Simulation summary

Task: estimate the HSE06 hybrid DFT result for CrMnAs₂ in No. 31 ((100) in-plane biaxial strain of +1%, no out-of-plane cell relaxation) (remark: doubtful: it relaxed to a cell whose proportions differ from the given one's by over 8%).
Answer: electronic DOS in a window of about ±0.2 eV centered on the Fermi energy 0.252 states/eV per atom, spin polarisation in the vicinity of the Fermi level 90.24 %, maximum atom-resolved spin moment 4.183 Bohr magnetons, elastic strain energy 2.277 meV atom⁻¹ and mean in-plane stress (negative in compression) 1.989 GPa